Computed values

| Crystal | Space group | System | Theory | Remark | Surface energy [J/m2] |
|---|---|---|---|---|---|
| monoclinic ordered Ge$_{0.75}$Si$_{0.25}$S$_2$(111) surface | C2 | - | r2SCAN+rVV10 | may be polar | 0.54 |
| orthorhombic Cr$_5$C$_4$N(001) surface | Amm2 | no spin | PBEsol | - | 3.78 |
| monazite-type yttrium phosphate(011) surface | - | - | r²SCAN | - | 0.62 |
| CdI2-type germanium ditelluride(20$\bar{2}$1) surface | - | - | r2SCAN+D4 | - | 0.08 |
| monoclinic ordered RbBr$_{0.5}$Cl$_{2.5}$(101) surface | P2$_1$/m | - | r2SCAN+rVV10 | - | 0.24 |
| NaCa2Zn4N4F | P21/m | (001) surface | r²SCAN | - | 0.63 |
| monoclinic Sn$_3$Te$_2$Se(201) surface | Cm | - | r2SCAN+rVV10 | - | 0.37 |
| CuSb2 | Fm-3m | (211) surface | r2SCAN+rVV10 | - | 0.46 |
| trigonal ordered MgIn$_{0.25}$Ga$_{0.75}$SbSe(0001) surface | P3m1 | - | r2SCAN+rVV10 | may be polar | 0.59 |
| orthorhombic LiSrBi(013) surface | Pnma | - | r2SCAN+rVV10 | - | 0.74 |
| FeNi2Pt | P4/mmm | (221) surface | r²SCAN | - | 2.28 |
| rhombohedral Cu$_{11}$Zn$_4$GeSe$_{16}$(01$\bar{1}$5) surface | R3m | - | r²SCAN | - | 0.45 |